DFT-HSE06 predicts that the ordered Mg₀.₂₅Cd₀.₂₅Hg₀.₅Te(11-20) surface (space group R3m) (film thickness 9.2 Å) has a calculated bandgap of 1.81 eV.

BEEF-vdW predicts that the Ru₅Ta₂V(1 0 0) surface (space group Pbam) (film thickness 13.3 Å) has a density of states within about 0.2 eV of the Fermi energy of 0.706 states/eV per atom.

HISS gives the Al₄CoNi₄Ti(0 1 0) surface (space group Cm) (film thickness 6.1 Å) a density of states within about 0.2 eV of the Fermi energy of 0.379 states/eV per atom.

DFT-PBEsol gives a (110)-oriented film of AuHfPt₂ (slab thickness of about 12 Å) a unit cell dimension a of 4.871 Å, a cell length b of 5.657 Å, an average nearest-neighbor distance ⟨dNN⟩ of 2.740 Å and a z_max − z_min of the atomic positions of 10.03 Å.

DFT (LDA) gives a freestanding sheet of H₂LiN an ionization potential of 4.56 eV.

DFT-r2SCAN gives AgCdCuSiTe₄ (space group C2) an atomic volume of 29.7 A^3/atom.

DFT-HSE06 gives the (0001) surface of Ti6Bi2N (space group P-3m1) (14.4 Å film) a density of states within about 0.2 eV of the Fermi energy of 0.775 states/eV per atom.

DFT (LDA) gives the AgF₄Sc(0 1 0) surface (space group P2₁/c) (film thickness 5.2 Å) (remark: doubtful: it includes the strain energy of another functional's geometry) an E_surf of 0.45 J/m2.